Computed values

Crystal & Space group & Functional & Minimum distance between any two atoms [Å] \\
\hline
Ti₃Rh₂Pt₂ & #12 & r2SCAN meta-GGA & 2.567 \\